| crystal | space group | system | theory | ionization potential (IP) [eV] |
|---|---|---|---|---|
| ordered LiTe0.5S1.5(001) | #14 | 3.8 Å slab | HSE06 | 6.42 |
| CsInBr3 | Fm-3m | (110) surface, 16.1 Å film | EV93 | 5.11 |
| Tl2Pb2Se3(110) | #12 | 12.4 Å slab | r2SCAN+SOC | 4.71 |
| Mg2Pb3S3Se2(11-20) | #166 | 6.0 Å slab | HSE06 | 4.89 |